Q: What does HSE06 hybrid DFT give for In3Ti2Hf3 (space group P6_3/mcm, hexagonal)?
A: The elastic constant C33 is 220.3 GPa, the elastic constant C44 is 61.39 GPa and the VRH Poisson's ratio is 0.281.

Q: What does DFT (PBEsol) give for GaPdLa (space group P-62m, hexagonal)?
A: The elastic constant C33 is 157.4 GPa, the elastic constant C44 is 42.40 GPa, the VRH Poisson's ratio is 0.331, the polycrystalline P-wave velocity is 4.014 km/s, the aggregate shear-wave velocity VS is 2.018 km/s and the Debye temperature (elastic) is 244.6 K.

Q: What does DFT (PBEsol) give for Ba2Sr2Zn (space group I4/mmm)?
A: The elastic constant C33 is 20.98 GPa, the elastic constant C44 is 11.01 GPa and the VRH Poisson's ratio is 0.231.

Task: estimate the DFT (PBEsol) result for Cu2Ni2Ru (space group R-3m, rhombohedral).
Answer: elastic constant C33 372.4 GPa, elastic constant C44 81.37 GPa, VRH Poisson's ratio 0.307, polycrystalline P-wave velocity 5.899 km/s, aggregate shear-wave velocity VS 3.113 km/s and Debye temperature (elastic) 459.3 K

Task: estimate the DFT (PBEsol) result for Pd3Ti5 (space group P4/mmm, tetragonal).
Answer: elastic constant C33 210.2 GPa, elastic constant C44 88.52 GPa, VRH Poisson's ratio 0.331, polycrystalline P-wave velocity 5.646 km/s, aggregate shear-wave velocity VS 2.838 km/s and Debye temperature (elastic) 380.5 K

Q: What does DFT (PBEsol) give for Al3AgTa2 (space group P6_3/mmc, hexagonal)?
A: The elastic constant C33 is 339.4 GPa, the elastic constant C44 is 99.17 GPa, the VRH Poisson's ratio is 0.241, the polycrystalline P-wave velocity is 5.594 km/s, the aggregate shear-wave velocity VS is 3.267 km/s and the Debye temperature (elastic) is 431.6 K.

Task: estimate the DFT (PBEsol) result for AgPt6Zr (space group P4/mmm, tetragonal).
Answer: elastic constant C33 325.9 GPa, elastic constant C44 106.3 GPa and VRH Poisson's ratio 0.339

Task: estimate the DFT (PBEsol) result for Sn2Cu2Pd (space group P-6m2, hexagonal).
Answer: elastic constant C33 227.8 GPa, elastic constant C44 25.27 GPa, VRH Poisson's ratio 0.371, polycrystalline P-wave velocity 4.164 km/s, aggregate shear-wave velocity VS 1.886 km/s and Debye temperature (elastic) 243.0 K

Task: estimate the DFT (PBEsol) result for Cu8Se (space group I4/mmm, tetragonal).
Answer: elastic constant C33 184.4 GPa, elastic constant C44 62.44 GPa, VRH Poisson's ratio 0.365, polycrystalline P-wave velocity 4.775 km/s, aggregate shear-wave velocity VS 2.202 km/s and Debye temperature (elastic) 322.0 K

Task: estimate the DFT (PBEsol) result for CuAgMg (space group P4/nmm, tetragonal).
Answer: elastic constant C33 103.0 GPa, elastic constant C44 69.05 GPa, VRH Poisson's ratio 0.290, polycrystalline P-wave velocity 4.546 km/s, aggregate shear-wave velocity VS 2.470 km/s and Debye temperature (elastic) 329.0 K

Q: What does DFT (PBEsol) give for AlGa2CuSr (space group I-4m2, tetragonal)?
A: The elastic constant C33 is 114.8 GPa, the elastic constant C44 is 42.42 GPa, the VRH Poisson's ratio is 0.259, the polycrystalline P-wave velocity is 4.690 km/s, the aggregate shear-wave velocity VS is 2.676 km/s and the Debye temperature (elastic) is 330.4 K.

Measurements on CaMoO4 (I41/a) find a C33 of 126 GPa (single crystal, 293 K), a C44 of 36.9 GPa (single crystal, 293 K), a Poisson's ratio of 0.29, a longitudinal speed of sound of 5.601 km/s (tetragonal, single crystal, 298 K, Hill average of single-crystal constants, adiabatic, ultrasonic pulse), a transverse speed of sound of 3.06 km/s (293 K, Hill average from single-crystal elastic constants) and a Debye temperature of 432.8 K (298 K, from elastic constants, Hill average from single-crystal elastic constants, ultrasonic pulse).
Q: What does r2SCAN meta-GGA give for scheelite-type calcium molybdate?
A: The elastic constant C33 is 133.9 GPa, the elastic constant C44 is 37.70 GPa, the VRH Poisson's ratio is 0.292, the polycrystalline P-wave velocity is 5.742 km/s, the aggregate shear-wave velocity VS is 3.111 km/s and the Debye temperature (elastic) is 439.4 K.

Task: estimate the DFT (PBEsol) result for ZnAuLa2Si2 (space group P-6m2, hexagonal).
Answer: elastic constant C33 103.9 GPa, elastic constant C44 48.85 GPa, VRH Poisson's ratio 0.283, polycrystalline P-wave velocity 4.496 km/s, aggregate shear-wave velocity VS 2.474 km/s and Debye temperature (elastic) 291.5 K

Q: What does DFT (PBEsol) give for Pt4RuW5 (space group P4/mmm, tetragonal)?
A: The elastic constant C33 is 517.3 GPa, the elastic constant C44 is 204.1 GPa, the VRH Poisson's ratio is 0.281, the polycrystalline P-wave velocity is 5.239 km/s, the aggregate shear-wave velocity VS is 2.891 km/s and the Debye temperature (elastic) is 389.1 K.

Task: estimate the DFT (PBEsol) result for Sn2Pd4YMg (space group R-3m, rhombohedral).
Answer: elastic constant C33 140.9 GPa, elastic constant C44 33.48 GPa, VRH Poisson's ratio 0.369, polycrystalline P-wave velocity 4.288 km/s, aggregate shear-wave velocity VS 1.951 km/s and Debye temperature (elastic) 251.2 K

Q: What does DFT (PBEsol) give for InZnF6 (space group R-3, rhombohedral)?
A: The elastic constant C33 is 60.75 GPa, the elastic constant C44 is 33.31 GPa, the VRH Poisson's ratio is 0.083, the polycrystalline P-wave velocity is 3.132 km/s, the aggregate shear-wave velocity VS is 2.112 km/s and the Debye temperature (elastic) is 286.0 K.

Q: What does DFT (PBEsol) give for NiSrSiN (space group P4/nmm, tetragonal)?
A: The elastic constant C33 is 207.5 GPa, the elastic constant C44 is 52.54 GPa, the VRH Poisson's ratio is 0.292, the polycrystalline P-wave velocity is 5.969 km/s, the aggregate shear-wave velocity VS is 3.237 km/s and the Debye temperature (elastic) is 434.2 K.

Q: What does r2SCAN meta-GGA give for WGe2 (space group P6222)?
A: The elastic constant C33 is 377.8 GPa, the elastic constant C44 is 104.8 GPa, the VRH Poisson's ratio is 0.259, the polycrystalline P-wave velocity is 5.259 km/s, the aggregate shear-wave velocity VS is 2.998 km/s and the Debye temperature (elastic) is 401.6 K.

Q: What does DFT (PBEsol) give for Co2La3Si2N3 (space group I4/mmm, tetragonal)?
A: The elastic constant C33 is 306.9 GPa, the elastic constant C44 is 74.59 GPa, the VRH Poisson's ratio is 0.286, the polycrystalline P-wave velocity is 6.152 km/s, the aggregate shear-wave velocity VS is 3.366 km/s and the Debye temperature (elastic) is 448.8 K.

Task: estimate the DFT (PBEsol) result for Ir4CuAl5 (space group P4/mmm).
Answer: elastic constant C33 298.6 GPa, elastic constant C44 133.6 GPa, VRH Poisson's ratio 0.281, polycrystalline P-wave velocity 5.507 km/s, aggregate shear-wave velocity VS 3.038 km/s and Debye temperature (elastic) 425.9 K

Task: estimate the r2SCAN meta-GGA result for Hf3C (space group P6_322, hexagonal).
Answer: elastic constant C33 274.4 GPa, elastic constant C44 59.93 GPa, VRH Poisson's ratio 0.297, polycrystalline P-wave velocity 4.405 km/s, aggregate shear-wave velocity VS 2.365 km/s and Debye temperature (elastic) 299.7 K

Q: What does DFT (PBEsol) give for LaNiAgSi2 (space group P4/nmm)?
A: The elastic constant C33 is 195.5 GPa, the elastic constant C44 is 86.79 GPa, the VRH Poisson's ratio is 0.260, the polycrystalline P-wave velocity is 5.570 km/s, the aggregate shear-wave velocity VS is 3.170 km/s and the Debye temperature (elastic) is 406.1 K.

Q: What does DFT (PBEsol) give for Ru6Nb2TaTi3 (space group P-3m1, trigonal)?
A: The elastic constant C33 is 365.4 GPa, the elastic constant C44 is 66.18 GPa, the VRH Poisson's ratio is 0.364, the polycrystalline P-wave velocity is 5.761 km/s, the aggregate shear-wave velocity VS is 2.663 km/s and the Debye temperature (elastic) is 363.5 K.

Q: What does DFT (PBEsol) give for Rh3NbTi2 (space group P4/mmm, tetragonal)?
A: The elastic constant C33 is 284.9 GPa, the elastic constant C44 is 78.68 GPa, the VRH Poisson's ratio is 0.370, the polycrystalline P-wave velocity is 5.708 km/s, the aggregate shear-wave velocity VS is 2.594 km/s and the Debye temperature (elastic) is 355.2 K.

Q: What does r2SCAN meta-GGA give for Sc2Pd2Pb (space group P4/mbm)?
A: The elastic constant C33 is 141.8 GPa, the elastic constant C44 is 35.02 GPa, the VRH Poisson's ratio is 0.348, the polycrystalline P-wave velocity is 4.149 km/s, the aggregate shear-wave velocity VS is 2.001 km/s and the Debye temperature (elastic) is 248.9 K.

Q: What does DFT (PBEsol) give for YLa2O3 (space group P-3m1, trigonal)?
A: The elastic constant C33 is 200.5 GPa, the elastic constant C44 is 98.80 GPa, the VRH Poisson's ratio is 0.272, the polycrystalline P-wave velocity is 5.758 km/s, the aggregate shear-wave velocity VS is 3.225 km/s and the Debye temperature (elastic) is 428.8 K.

Q: What does DFT (PBEsol) give for MgK2GeSe4 (space group I-42m, tetragonal)?
A: The elastic constant C33 is 73.33 GPa, the elastic constant C44 is 10.64 GPa, the VRH Poisson's ratio is 0.265, the polycrystalline P-wave velocity is 3.316 km/s, the aggregate shear-wave velocity VS is 1.875 km/s and the Debye temperature (elastic) is 209.2 K.

Task: estimate the DFT (PBEsol) result for TiCo2P2 (space group P-3m1).
Answer: elastic constant C33 282.3 GPa, elastic constant C44 104.6 GPa, VRH Poisson's ratio 0.303, polycrystalline P-wave velocity 7.168 km/s, aggregate shear-wave velocity VS 3.809 km/s and Debye temperature (elastic) 544.2 K

Task: estimate the DFT (PBEsol) result for BaAgCuSb2 (space group P4/nmm).
Answer: elastic constant C33 96.06 GPa, elastic constant C44 35.82 GPa, VRH Poisson's ratio 0.309, polycrystalline P-wave velocity 3.703 km/s, aggregate shear-wave velocity VS 1.947 km/s and Debye temperature (elastic) 224.2 K

Q: What does DFT (PBEsol) give for Ni2WTi3 (space group P4/mmm, tetragonal)?
A: The elastic constant C33 is 245.7 GPa, the elastic constant C44 is 57.59 GPa, the VRH Poisson's ratio is 0.357, the polycrystalline P-wave velocity is 5.374 km/s, the aggregate shear-wave velocity VS is 2.538 km/s and the Debye temperature (elastic) is 352.9 K.

Q: What does r2SCAN meta-GGA give for Ag2MgI4 (space group I-42m, tetragonal)?
A: The elastic constant C33 is 18.08 GPa, the elastic constant C44 is 8.36 GPa, the VRH Poisson's ratio is 0.334, the polycrystalline P-wave velocity is 2.105 km/s, the aggregate shear-wave velocity VS is 1.051 km/s and the Debye temperature (elastic) is 104.4 K.

Q: What does AM05 give for PtCoF6 (space group P-31c, trigonal)?
A: The elastic constant C33 is 107.0 GPa, the elastic constant C44 is 49.17 GPa, the highest spin moment of any atom is 2.634 μB and the VRH Poisson's ratio is 0.310.